Simulation summary

HSE predicts that oxygen-site sulfur (SO) in monoclinic HfO$_2$ (P2$_1$/c) (charge +3, spin 1/2, on the O site with 3 Hf at a mean 2.08 Å, about C1 symmetry, nucleus: S with 2 O at 1.70 to 1.98 Å and 3 Hf at 2.49 to 2.84 Å, part of the defect and with the most spin) (remark: this charge is never the stable one) has a Voronoi spin population of the atom of 0.498 electrons, a N$_s$↑ − N$_s$↓ in the atom's PAW sphere of 0.048 electrons, a p-orbital spin population in the atom's PAW sphere of 0.297 electrons and an atomic d spin population ρ$_d$ (PAW sphere) of 0.016 electrons.
PBEsol on HSE06 geometries gives carbon-site nitrogen neighboring a silicon vacancy defect (NC–VSi) in 4H-SiC (P6$_3$mc) (4H polytype, charge -2, spin 1/2, on the hexagonal site of C and the quasi-cubic site of Si, about C1 symmetry, nucleus: Si with 4 C at 1.83 to 1.90 Å, 1.83 Å from the atom with the most spin, the higher in isotropic coupling's size of 2 such) a Voronoi spin population of the atom of 0.007 electrons.
HSE gives interstitial Si in diamond cubic Si (Fd-3m) (charge +1, spin 1/2, about C3v symmetry, nucleus: Si with 5 Si at 2.35 to 2.47 Å, 2.41 Å from the atom with the most spin, mean of 3 alike) (remark: this charge is never the stable one) a Voronoi spin population of the atom of 0.045 electrons, a N$_s$↑ − N$_s$↓ in the atom's PAW sphere of 0.005 electrons, a p-orbital spin population in the atom's PAW sphere of 0.010 electrons and an atomic d spin population ρ$_d$ (PAW sphere) of 0.003 electrons.
DD-PBE0 on HSE06 geometries gives nitrogen-site antimony (SbN) in β-Si$_3$N$_4$ (P6$_3$/m) (charge -3, spin 1/2, on the N site with 3 Si at a mean 1.74 Å, about C1 symmetry, nucleus: Si with 2 N at 1.78 to 1.79 Å, 1 Sb at 2.39 Å and 1 Si at 2.40 Å, 2.39 Å from the atom with the most spin) (remark: this charge is never the stable one) a Voronoi spin population of the atom of 0.054 electrons.
DD-PBE0 on HSE06 geometries predicts that silicon-site aluminum neighboring a hydrogen interstitial defect (Al$_\text{Si}$–H$_\text{i}$) in alpha-quartz SiO$_2$ (charge +1, spin 1/2, about C1 symmetry, nucleus: Si with 4 O at 1.60 to 1.61 Å, 3.66 Å from the atom with the most spin) (remark: HSE06, which gave the structure, may spread the hole too far) has a Voronoi spin population of the atom of -0.001 electrons.